Computed values

At the PBEsol+U level, Zn$_3$Mg$_2$S$_4$Se (space group Imm2, #44) (remark: doubtful) shows a reciprocal of the direction-averaged inverse hole effective mass of 0.948 m₀.
At the HSE06 level, LaCuAuAg (space group R3m) shows a computed E$_g$ of 0.00 eV.